Computed values

DFT-LDA run on MgZn₄O₅ (space group I4̄m2), (100)-plane biaxial strain: -4.5% finished: hole mass (harmonic mean over directions) = 0.589 m_e